{"formula": "single titanium atom substituted into the copper lattice 5.4 Å beneath the (100) face", "xc": "RPBE on rescaled rev-vdW-DF2 geometries", "remark": "the same calculation in rev-vdW-DF2 missed its lab check on pure metals", "formation energy of substitutional Ti on the Cu site (referenced to the elemental solids) [eV]": 0.12}